DFT results

amorphous In-Ga-Zn oxide (In:Ga:Zn = 1:2:1), O atom (bonded to 1 In and 2 Ga; 2.78 Å from the defect) at an O vacancy (charge +2; the missing O was bonded to 2 Ga and 1 Zn; nearest metals Zn at 2.1 Å, Ga at 2.3 Å, Ga at 2.9 Å, Ga at 3.0 Å and Zn at 3.7 Å)
functional: r²SCAN
remark: such values missed their lab check; a learned potential made the glass
quadrupole coupling C_Q of ¹⁷O: 4.03 MHz
field-gradient asymmetry η: 0.52

rutile (titanium dioxide), substitutional Os on the Ti site (Os_Ti), net spin moment: 0 μB for charge +4, 1 μB for charge +3
functional: DD-r²SCAN
remark: an unsure charge correction; depends on the cell's size; such values missed their lab check
relaxation energy (charge +4, from the geometry of charge +3): 0.78 eV
Huang Rhys factor (charge +4, from the geometry of charge +3): 15
effective phonon energy (charge +4, along the +4/+3 configuration coordinate): 44 meV
relaxation energy (charge +3, from the geometry of charge +4): 0.80 eV
Huang Rhys factor (charge +3, from the geometry of charge +4): 15
effective phonon energy (charge +3, along the +4/+3 configuration coordinate): 43 meV